Computed values

Crystal; Symmetry; Method; Lowest zone-center optical phonon frequency (negative if imaginary) [1/cm]; one-third of the trace of the high-frequency dielectric tensor; Zero-frequency electronic refractive index (directional average)
GeZr2O6; Cm; r²SCAN; 112.1; 4.303; 2.074